First-principles data

[PBEsol ΔSCF on r2SCAN+rVV10 geometries] (101)-oriented α-cristobalite SiO₂ with a single-silanol surface concentration of 4.9 × 10¹⁴ cm⁻², I atom (in HHfI2S; bonded to Hf; one of 2 alike) of the adsorbed product of the step O-HfI3* + H2S → O-HfI2(SH)* + HI (earlier: HfI4 binds at O-H and loses I as HI), coverage 0.61 per nm² (remark: not checked against measurements; the product may have lower forms): core-level I 3d5/2 binding-energy shift (relative to I bonded to Hf in gaseous HfI4) = -1.06 eV
[r²SCAN] O at an interstitial site in a-InGaZnO₄, at a site where it rests at charge 0 as a peroxide ion, with O bonded to Ga at 1.88 Å, Zn at 1.98 Å, and O bonded to Zn at 2.02 Å, In at 2.45 Å (remark: a learned potential made the glass; not checked against measurements, and a related check on crystals missed; one site in one model; includes a lasting rearrangement of the glass): transition level above valence band (0/-2) = 0.47 eV